[PBE0-D3(BJ)/SMD//B3LYP-D4] HO2⁻-induced Si–O scission in Si(OH)2F-OSi(OH)3 (a cluster mimicking SiO2) in aqueous medium via a pathway that preserves the reagent's O–O bond, 3 further explicit waters, etchant at 1 mol/L, associative path (remark: this method missed its lab check): Δ‡G at 25 °C (greatest increase from the reactants or any preceding local minimum) = 58.7 kJ mol⁻¹, log10 k (Eyring, per bond, k in s⁻¹, 25 °C, 1 M etchant) = 2.5
[DFT-LDA] zinc and molybdenum co-doped zinc blende GaN, 12.5 at.% Zn and 4.17 at.% Mo on the cation sublattice, stress-free, one quasi-random Ga40Zn6Mo2N48 cell (remark: not checked against measurements): relative energy with respect to the wurtzite phase = 0.8 meV per formula unit
[optB88-vdW//rev-vdW-DF2] fragmentation of surface-bound SiClN(CH3)2 into surface-bound N(CH3)2 and SiCl on the silicon-terminated (10-11) face of MoSi2 in its hexagonal form (remark: the same calculation in rev-vdW-DF2 missed its lab check; the surface itself rearranges): activation barrier relative to the adsorbed reactant = 0.36 eV
[GGA-PBEsol] nonpolar orthorhombic Pbcn Hf0.5Zr0.5O2 co-doped with 3.12% Al on the cation sublattice and 1.56% F on the anion sublattice, stress-free, one quasi-random Zr16Hf15AlO63F cell (remark: not checked against measurements): relative energy (polar Pca2_1 phase = 0) = 74.2 meV per formula unit
[RPBE//r²SCAN+rVV10] clean NiAl (110) facet, reaction H2 → H* + H*, 0.92 nm² cell (remark: not checked against measurements): energy of the adsorbed products relative to the separated reactants, with surface annealing = -0.32 eV
[r²SCAN+rVV10] bare TiSi2(001) in the C54 phase, reaction HfCl4 → HfCl3* + Cl* at a full inhibitor layer of butanal (bound by butanal → C4H7O* + H*; 3.8 per nm²), less one molecule per cell,, 1.57 nm² cell (remark: not checked against measurements; other bonds change too; the inhibitors move aside, over an unknown barrier; the slab has a lower form): transition-state energy referenced to the reactants at infinite separation = -2.12 eV, shift of the transition-state energy by the inhibitor, inhibited less uninhibited surface, each at its best site = 1.28 eV, ΔE, separated reactants → adsorbed products = -2.15 eV
[r²SCAN molecular dynamics] silicon nitride (Si3N4), N PKA, β-Si3N4 structure, on a threefold axis, bonded to 3 Si, 182-atom cell at 0 K, kicked along [-0.01 0.26 -0.26 -1], 64° from pointing at a bonded neighbour, on a line that passes 1.5 Å from the N atom 2.4 Å ahead, one trajectory after a recoil of 17.2 eV: number of surviving N vacancies = 1, number of surviving Si vacancies = 0.00, total number of atoms left in interstitial, off-lattice or antisite positions = 2, number of atoms that replaced another atom of the same element = 1, final PKA displacement = 2.8 Å
[ωB97M-V//ωB97X-D3(BJ)] gaseous GaMe(NHMe), name: methyl(methylamido)gallium: Ga 4p contribution to the hole orbital after ionisation without geometry relaxation = 38 %, Ga 4s contribution to the hole orbital after ionisation without geometry relaxation = 28 %, C 2p contribution to the hole orbital after ionisation without geometry relaxation = 16 %, fraction of the vertically ionized orbital outside the occupied free-atom shells = 7 %, root-mean-square radius of the orbital emptied on vertical ionisation = 1.8 Å
[rev-vdW-DF2 on r²SCAN+rVV10 geometries] one Li atom on free-standing monolayer 1H-MoS2 with one S vacancy in the top face, under 2% biaxial tensile strain (remark: the same calculation in r2SCAN+rVV10 missed its lab check): binding energy at the global-minimum site with respect to the free atom, positive if bound = 2.62 eV, penetration transition-state energy vs. free atom = 1.74 eV, relative energy of the deepest site (zero: adatom on pristine sheet) = -0.59 eV, energy of the penetration transition state referenced to the adatom on the pristine sheet = 3.77 eV
[ωB97M-V/SMD//B3LYP-D4 with 12 explicit outer waters] [Ga(C6H5O2)(H2O)4]2+ (solvent: water), octahedral, singlet, ligand bound by 1 phenolic O and 1 phenolic OH, protonated at coordinated phenolic O; ligand, in any protonation state: catecholate: sum of IAO charges on the outer-shell water molecules = 0.74 e
[ωB97M-V//r²SCAN+rVV10] low-cristobalite SiO2(101) with 4.9 single silanol groups per square nanometre, reaction O-SiMe2(NMe2)* + H2O → O-SiMe(NMe2)(OH)* + CH4 (co-reactant's ligand exchange; following O-H* + SiMe2(NMe2)2 → O-SiMe2(NMe2)* + HNMe2; the grafted Si is bonded to one O of the surface), 1.63 nm² cell (remark: r2SCAN+rVV10 missed its lab check on barriers; a higher saddle may lie on the way): activation barrier relative to the adsorbed state = 2.44 eV, apparent barrier referenced to separated reactants = 1.75 eV, reverse activation barrier measured from the adsorbed final state = 3.03 eV
[a collision-limit estimate on PBE0-D3(BJ)] gas-phase reaction [La(NHtBu)3]2 → 2 La(NHtBu)3 (remark: not checked against measurements): maximum possible log10 k∞ at 200 °C, k∞ in s⁻¹ = -3.7, maximum possible log10 k∞ at 300 °C, k∞ in s⁻¹ = 0.5, maximum possible log10 k∞ at 400 °C, k∞ in s⁻¹ = 3.4
[rev-vdW-DF2] surface reaction SiH(ads) → H(ads) + Si(ads) on Cu(111) (remark: not checked against measurements): ΔE_rxn (species adsorbed separately) = 0.19 eV
[DFT-LDA] wurtzite AlN with Lu on 25% of the cation sites, stress-free, one quasi-random Al36Lu12N48 cell, uniform polarization reversal through the layered hexagonal structure (remark: not checked against measurements): ferroelectric switching energy barrier = 149.2 meV per formula unit, energy difference between the reversed and initial states at fixed dopant positions = 7.0 meV per formula unit, Ps = ΔP/2 along the c axis = 115.7 μC cm⁻²
[HSE06 on r²SCAN geometries] amorphous-phase Ga2O3, Ga atom (neighbours O at 1.83, 1.88, 1.91, 1.92 and 2.09 Å; nearest metal Ga at 2.80 Å; 4.61 Å from the defect) at an O vacancy (charge +1; the missing O was bonded to 3 Ga; nearest metals Ga at 1.9 Å, Ga at 2.3 Å, Ga at 2.5 Å, Ga at 2.7 Å and Ga at 2.9 Å) (remark: a learned potential made the glass; the structure isn't a minimum in HSE06; this form is never the stable one in HSE06): integrated s spin density within the atom's PAW sphere = 0.006 electrons, p spin population ρp inside the atom's PAW sphere = 0.006 electrons, nd↑ − nd↓ in the atom's PAW sphere = 0.001 electrons
[transition-state theory on optB88-vdW//r²SCAN+rVV10] bare Ru(0001), reaction [C8H10N]* + Ru(EtCp)2 → EtCp* + [C8H10N]Ru(EtCp)* (Ru(EtCp)2 = bis(ethylcyclopentadienyl)ruthenium) at a full inhibitor layer of N,N-dimethylaniline (bound by PhNMe2 → C8H10N* + ½ H2; 1.9 per nm²), 1.57 nm² cell, gas at 10 Pa (remark: not checked against measurements; a structure isn't fully relaxed; from a constrained structure, not a true saddle; the final products' energy is unknown; with estimated vibrations): log10 of the net rate per site in s⁻¹ at 150 °C, for this reaction in the absence of competing ones = -67.0, log10 of the net rate per site in s⁻¹ at 250 °C, for this reaction in the absence of competing ones = -54.5, log10 of the net rate per site in s⁻¹ at 350 °C, for this reaction in the absence of competing ones = -46.0
[ωB97M-V//ωB97X-D3(BJ)] the gas-phase dissociative electron attachment e⁻ + ZrClI → ZrI + Cl⁻ (remark: not checked against measurements; a ground state's spin is unsure): thermodynamic energy threshold E_thr at 0 K = 1.75 eV
[HSE06 (relaxed in HSE06)] F on O's site in amorphous In-Ga-Zn oxide (In:Ga:Zn = 2:2:1), at an O site originally bonded to In at 2.05 Å, In at 2.07 Å, In at 2.14 Å, Fermi level at the conduction band minimum, against ½F2 and ½O2 (remark: a learned potential made the glass; not checked against measurements; one site in one model; includes a lasting rearrangement of the glass): ΔEf (charge -1) = 0.63 eV
[PBEsol ΔSCF on r²SCAN+rVV10 geometries] pristine (001) facet of m-HfO2, surface Hf atom (bonded to 5 O, and to N of the adsorbate; 0.8 Å below the adsorbate-free surface's top heavy atom) beside intact adsorbed aniline, coverage 0.95 per nm² (remark: its lab check passed, but had no case like this; the surface is metastable, as it has a lower form; its calibration, in a metal, may not carry over; less sure for a transition metal in a compound): Hf 4f7/2 BE (vs. E_vac of the adsorbate-free surface, one-point calibration to experiment) = 21.71 eV
[GGA-PBEsol] Ge(100)-(2×1) with coadsorbed OH and H (one pair per dimer, all OH along one edge of the dimer row), band of the rock of CH3 bonded to C (mixed with the rock of CH2 bonded to C and N; the 3rd highest in wavenumber of 3 such; one mode per cell) at the reacting site after the step O-H* + Hf(NEtMe)4 → O-Hf(NEtMe)3* + HNEtMe, 1.3 nm² cell (remark: not checked against measurements; the product may have lower forms): integrated IR absorption intensity per cell, polarised along the surface normal = 0.0 km/mol
[r²SCAN+rVV10] freestanding ZrO2 membrane with (011) faces and 8 cation layers, derived from the polar oIII polymorph (Pca2_1), polar axis c, bare, faces named by its polarization as cut (remark: not checked against measurements; the film left that phase as it relaxed, and what it became depends on the search): mean cation–O bond length for 3-coordinate O on the positively polarized surface = 2.16 Å, average Bader charge of O_3c on the P+ surface = -1.32 e
[RPBE//r²SCAN+rVV10] Si(001) surface with a 2×1 surface unit cell and H termination, reaction GaCl3(g) + H* → GaCl2* + HCl(g) (exchange with a surface group; the two bonds swap partners) at a surface Ge atom next to Si, 2.36 nm² cell (remark: not checked against measurements): adsorption energy before reaction (negative if bound) = 0.08 eV, reaction energy from separated reactants to separated products = 0.26 eV, energy change from separated reactants to products still adsorbed on the surface = 0.44 eV, product desorption energy = -0.17 eV
[r²SCAN] Au (Fm-3m), in tension along [111], other stresses relaxed (remark: past the first instability in r2SCAN): dilatation at 18.8% applied strain in tension = 8.2 %, dilatation at 20% applied strain in tension = 9.0 %
[HSE] N_O defect in a-In-Ga-Zn-O with a cation ratio of In:Ga:Zn = 5:1:6, at an O site originally bonded to In at 1.99 Å, In at 2.19 Å, In at 2.20 Å, In at 2.24 Å (remark: a learned potential made the glass; not checked against measurements, and a related check on crystals missed; the RPA puts such levels lower in energy; one site in one model): (+/-) level's depth below the conduction band minimum = 0.99 eV